Crystal & Space group & Case & Theory & Strain-induced change in total energy [meV/atom] & Uniaxial tensile stress (negative in compression) [GPa] \\
\hline
InGa2AsSb2 & I-4m2 & -0.5% [100] uniaxial strain & DFT-LDA & 0.157 & -0.385 \\